DFT results

## Zr segregated at the Σ5 (210)[001] symmetric tilt grain boundary in bcc Mo, most stable site, one solute atom per 0.89 nm²
r2SCAN results
solute-to-nearest-Mo distance for the Zr solute: 2.81 angstrom
Zr solute charge from Bader analysis: 1.32 e
Voronoi atomic volume of segregated Zr: 19.2 Å^3